a mean-field microkinetic model on r2SCAN+rVV10//rev-vdW-DF2 (worse than guessing on published processes) gives thermal ALD of NiSi on Ni/Si-terminated NiSi(010) (axes b < a < c) from NiCp2, then Si2H6 (doses: 10 Pa for 2 s then 100 Pa for 10 s, with 5 s purges) (remark: this model missed its lab check; growth from the precursor alone may be false; the model has no sink for the precursor's carbon, so any that stays limits growth; no growth of NiSi, with solid C favoured; that may be false, as this functional puts deposition too far uphill) a net growth per cycle (GPC) of Ni at 300 °C of 0.00 atoms/nm² and a net growth per cycle (GPC) of Si at 300 °C of 0.00 atoms/nm².